Computed values

At the PBEsol on HSE06 geometries level, a Ga_Ti-V_O pair in rutile TiO2 (charge 0, spin 1/2, about C1 symmetry, nucleus: Ti with 6 O at 1.84 to 2.06 Å, 2.82 Å from the atom with the most spin) (remark: not checked against measurements; the defect's images may have set the spin's place) shows an e²qQ/h of ⁴⁷Ti of 21.6 MHz.

According to r2SCAN on HSE06 geometries, a Ti_Hf-H_i pair in hafnium zirconium oxide (HfZrO4) (Pc) (polar orthorhombic phase, Hf and Zr in alternate (001) planes, charge -3, spin 1, about C1 symmetry, nucleus: Ti with 7 O at 2.18 to 2.42 Å, part of the defect and with the most spin) (remark: not checked against measurements) has an e²qQ/h of ⁴⁷Ti of -23.8 MHz.